First-principles data

formula, symmetry, theory, remark, excess enthalpy over a mechanical mixture of I4/mmm TiIr2Ga and I4/mmm HfIr2Ga [meV/atom]
orthorhombic HfTiIr4Ga2, Cmmm, WC, doubtful: it includes the strain energy of another functional's geometry, 8.586